Task: estimate the HSE06+D3(BJ) result for 1T-SnSe<sub>2</sub> (space group P-3m1, No. 164).
Answer: calculated band gap 0.94 eV
Measurements on it find a band gap of 1.0 eV (n-type).

Q: What does MS2 give for Ge<sub>2</sub>SnSiO<sub>8</sub> (space group P1, No. 1) (superlattice with a 2 + 2 repeat)?
A: The calculated band gap is 3.25 eV.

Q: What does PW91 give for Pt (space group Fm-3m, No. 225) (remark: doubtful)?
A: The density of states within about 0.4 eV of the Fermi level is 1.563 states/eV per atom.

Task: estimate the PBE+D3(BJ) result for a sheet of CdI2.
Answer: lattice constant a 4.241 Å, mean distance to the nearest neighbour 3.002 Å and height between the outermost atoms 3.475 Å

Task: estimate the GGA-PBEsol result for Al4P2AsSb (space group I-4).
Answer: volume 23.0 Å³/atom

Q: What does r²SCAN give for a 2D sheet of Ge<sub>2</sub>SbScSe<sub>5</sub> (remark: doubtful)?
A: The ionization energy is 4.96 eV.

Q: What does HSE06@PBE give for AlGaB<sub>4</sub>N<sub>6</sub> (space group Pm, No. 6) (superlattice with a 2 + 2 repeat)?
A: The calculated band gap is 4.14 eV.

Task: estimate the MACE-MPA-0 (machine-learned potential) result for NiRuGeSi (space group P1, No. 1) (superlattice with a 4 + 4 repeat).
Answer: formation energy -0.40 eV/atom

Q: What does PBE+D3(BJ) give for a 2D sheet of ScSbTe<sub>3</sub> (180°-twisted bilayer with Te directly above non-interfacial Te) (remark: doubtful)?
A: The electron affinity is 3.37 eV.

Task: estimate the HSE06 result for a 2D sheet of PtSSe (parallel-stacked bilayer, S on top of Se) (remark: doubtful).
Answer: electron affinity 3.99 eV

Task: estimate the PET-OMat-S (machine-learned potential) result for CoNiGeSi (space group Pm, No. 6).
Answer: bulk modulus 161 GPa

Q: What does LDA give for Ga4PAsBi2 (space group Cm) (remark: doubtful: it includes the strain energy of another functional's geometry)?
A: The formation energy is -0.04 eV/atom.

Task: estimate the GGA-PBEsol result for NiB (space group Cmcm, No. 63).
Answer: density of states within about 0.4 eV of the Fermi level 0.312 states/eV per atom

Q: What does PET-MAD-S 1.6 (machine-learned potential) give for HfZrTi2N2 (space group Pm) (1 + 1 superlattice)?
A: The shear modulus (Hill average) is 111.9 GPa, the Young's modulus (Hill average) is 277.7 GPa and the highest zone-centre vibration of the computed cell is 566.2 cm⁻¹.

Q: What does HSE06 give for a sheet of InGaS2 (two layers, parallel, S over a hollow)?
A: The calculated band gap is 2.38 eV.

Q: What does LDA give for a 2D sheet of TaS<sub>2</sub>?
A: The work function is 6.17 eV.